Task: estimate the HSE06 on r2SCAN geometries result for an O atom (bonded to 3 Ga at 1.87 to 1.91 Å) in non-crystalline Ga-Zn oxide of metal composition Ga:Zn = 1:2 (no defects, quench #3) (remark: such values missed their lab check; a learned potential made the glass).
Answer: C_Q (e²qQ/h) of ¹⁷O 6.12 MHz

Q: What does DD-r2SCAN give for substitutional Ti on the La site (Ti$_{La}$) in A-La$_{2}$O$_{3}$ (spin magnetic moments of 0 and 1 μB in charge states +1 and 0, respectively) (remark: the host also self-traps holes; such values missed their lab check)?
A: The photoluminescence linewidth at 0 K for recombination of a valence-band hole with the defect in charge state 0 is 0.58 eV.

Q: What does r2SCAN+rVV10 give for the etch step PF3(g) → F (on 2 Mo) + PF2 (near the surface, with no covalent bond to it) (PF3 breaking its P-F bond) on monolayer MoS$_{2}$ with top-side S vacancies at one per 16 top S sites (1.40 nm² surface cell) (remark: its k-points omit Γ, so the gap may be too wide)?
A: The calculated gap between the highest occupied and lowest unoccupied levels of the thin slab before reaction, including surface states is 1.22 eV, the calculated band gap of the thin slab at the transition state, including surface states is 0.67 eV and the calculated HOMO–LUMO gap of the thin slab with the reaction products adsorbed, including surface states is 0.81 eV.

Task: estimate the r2SCAN result for an O atom (bonded to 3 In and 1 Zn at 1.94 to 2.55 Å) in non-crystalline In-Zn oxide of metal composition In:Zn = 1:1 (no defects, quench #5) (remark: such values missed their lab check; a learned potential made the glass).
Answer: C_Q (e²qQ/h) of ¹⁷O -1.37 MHz and quadrupole asymmetry parameter η 0.81

Task: estimate the HSE06 on r2SCAN geometries result for Ga_i in amorphous La$_{2}$O$_{3}$ (charge state +3, averaged over cells) (remark: not checked against measurements; a learned potential made the glass).
Answer: barrier to diffuse 10 Å from its lowest-energy site 3.36 eV

Q: What does r2SCAN+rVV10 on rev-vdW-DF2 geometries give for an ordered monolayer of the carboxylic acid C7HF5O2 (R-COOH → RCOO* + ½ H2, R = pentafluorophenyl) on unmodified tantalum (110) (grafting density 3.26 molecules/nm², 2 per simulation cell) (remark: not checked against measurements; a carboxylate has bent over, and binds through its carbon too)?
A: The reaction energy per molecule relative to the uncoated surface and gas-phase molecules (negative = favorable) is -4.53 eV.

Task: estimate the HSE06 result for an In dangling bond (back-bonded to two P and one O) near the HfO$_{2}$/In-terminated InP(001) interface (depth 1.0 Å in InP from interface 2, between its lower cation-terminated (001) face and HfO$_{2}$) (remark: one site in one model; one charge is only metastable; the carrier is trapped on other atoms nearby; a charge may be bound only by the small cell; this method failed its lab check on Si and SiC).
Answer: (+1/0) charge transition level above the VBM of InP 1.88 eV, CTL (+1/0) depth below the InP CBM -0.56 eV, (+1/0) charge transition level above the a-HfO$_{2}$ VBM 3.42 eV, trap depth below the conduction band of amorphous HfO$_{2}$, +1/0 transition 2.14 eV, (0/-1) charge transition level above the VBM of InP 1.71 eV and CTL (0/-1) depth below the InP CBM -0.39 eV

Task: estimate the r2SCAN on HSE06 geometries result for Al on C's site next to a vacancy of C in C (space group Fd-3m) (charge -2, spin 1/2, about C2h symmetry).
Answer: integrated spin density summed over all Al sites 0.02 electrons and integrated spin density summed over all C sites 0.97 electrons

Q: What does r2SCAN+rVV10//rev-vdW-DF2 give for AlCl₃ on Al/Sc-terminated Al₃Sc(111) with 8.6 preadsorbed Cl atoms/nm² (1.16 nm² of surface per periodic cell) (remark: the same calculation in rev-vdW-DF2 missed its lab check on clean surfaces; an adsorbed state may be short-lived)?
A: The chemisorption or physisorption energy (negative if bound) is -0.38 eV.

Task: estimate the DD-PBE0 on HSE06 geometries result for a technetium atom occupying a gallium lattice site in β-gallium(III) oxide (net charge +3, electron spin 1/2, host Ga site with 4 bonds to O averaging 1.84 Å, symmetry close to Cs).
Answer: integrated spin density summed over all Ga sites 0.03 electrons, integrated spin density summed over all O sites 0.28 electrons and integrated spin density summed over all Tc sites 0.70 electrons

Q: What does harmonic transition-state theory on optB88-vdW//rev-vdW-DF2 give for the reaction Ti(cyclo[CCHCHCHCH])(Cp)* → Ti(Cp)* + cyclo[CCHCHCHCH]* on Si-terminated TiSi(210) (axes b < c < a) (remark: the same calculation in rev-vdW-DF2 missed its lab check on barriers; an adsorbate's ring lies on the surface, and has nearly left its metal)?
A: The log10(k$_{1}$/s⁻¹), forward step, T = 200 °C is 8.6, the log10(k$_{1}$/s⁻¹), forward step, T = 300 °C is 9.3 and the log10(k$_{1}$/s⁻¹), forward step, T = 400 °C is 9.8.

Task: estimate the rev-vdW-DF2 result for gaseous Ag4(C6H14PSSe)4 (C6H14PSSe has SMILES CC(C)P(=S)([Se-])C(C)C) (from the crystal with space group P21/c, Z = 4 per primitive cell, ordered model of the disordered structure).
Answer: dipole moment μ 0.05 D, Ag-S bond length (avg.) 2.512 angstrom, Ag-Se bond length (avg.) 2.631 angstrom and mean bridged Ag–Ag separation 2.995 angstrom